Simulation summary

Formula & Space group & System & Functional & Remark & Result \\
\hline
monoclinic Sc₆TeS₄ & C2/m & - & PBEsol & - & formation energy -1.7 eV/atom \\
Pb2SSe & - & sheet & HSE06@PBE & doubtful & electron affinity 2.8 eV \\